Simulation summary

Crystal & Space group & Method & Remark & Conduction-band effective mass [mₑ] \\
\hline
BaAl$_{2}$Ti$_{2}$O$_{8}$ & P$\bar{3}$ & r2SCAN meta-GGA & doubtful & 5.82 \\
ordered Sr$_{0.25}$Ca$_{0.75}$Po & Pm$\bar{3}$m & DFT (PBEsol) & - & 0.33 \\